Crystal; Space group; Case; Functional; Result; lab value
CrGeO2; R-3m; -; DFT-r2SCAN; "mass per unit volume 5.56 g/cm³; decomposition energy ΔE_d (compound minus competing phases) 149 meV/atom; cohesive energy 4.98 eV atom⁻¹; DOS at E_F 0.10 per eV per atom"; -
ZnBeGe2N4; I-4; -; DFT-r2SCAN; "mass per unit volume 5.56 g/cm³; decomposition energy ΔE_d (compound minus competing phases) 37 meV/atom; cohesive energy 4.51 eV atom⁻¹"; -
Pb2IrO6; Pbcn; -; DFT-r2SCAN; "mass per unit volume 9.84 g/cm³; decomposition energy ΔE_d (compound minus competing phases) 92 meV/atom; cohesive energy 4.22 eV atom⁻¹; DOS at E_F 0.16 per eV per atom"; -
SrWO4 (strontium tungsten oxide); P4/nbm; ISPIN = 1; DFT-r2SCAN; "mass per unit volume 6.38 g/cm³; cohesive energy 6.37 eV atom⁻¹"; SrWO4 (tetragonal, I41/a): density = 6.372 g/cm³ (X-ray)